PET-OMAD-S (machine-learned potential) gives the (11-20) surface of Ga3NAs2 (P3m1) (5.6 Å film) a surface energy of 0.44 J/m². r²SCAN gives orthorhombic TiMo(100) surface (Cmmm) (t_film = 11.1 Å) (remark: doubtful: it includes the strain energy of another functional's geometry) a surface energy of 2.64 J/m². GGA-PBE gives β-Sn₃N₄(0001) surface (t_film = 8.7 Å) a surface energy of 1.54 J/m². GGA-PBE gives the (010) surface of Sn2Si3CGe4 (Cm) (3.9 Å film) a surface energy of 0.54 J/m².